Calculated properties

Pmc21 MgZnO2 doped with 1.3×10^21 cm^-3 Nb on Mg sites (6.25% substitution) (ordered alloy, periodic dopants in charge state q = 0, undoped lattice parameters from r2SCAN, w/o SOC) was studied in LAK on r²SCAN geometries (remark: not checked against measurements), where its magnetic moment per dopant equals 2.02 μB, its magnetic moment on Nb equals 1.51 μB and its magnetic moment on Nb's neighbors equals 0.12 μB.

Within HSE06 on r²SCAN geometries, rutile GeO2 (P42/mnm) doped with Nb on 4.17% of the Ge sites (1.5×10²¹ cm⁻³) (periodic dopants in charge state q = 0, undoped lattice parameters from r2SCAN, w/o SOC) (remark: not checked against measurements) is found to have a magnetic moment per dopant of 1 μB, a magnetic moment on Nb of 0.78 μB and a magnetic moment on Nb's neighbors of -0.06 μB.